[r2SCAN+rVV10] a single Zn adatom on Mo(110): nearest-neighbor Mo distance at the lowest-energy site = 2.58 Å, vertical adatom height in the most favourable adsorption site, referenced to the clean surface's outermost atom = 1.99 Å, net Bader charge at the lowest-energy adsorption site = -0.10 e, adatom spin moment magnitude (Hirshfeld) at the preferred adsorption site = 0.00 μ_B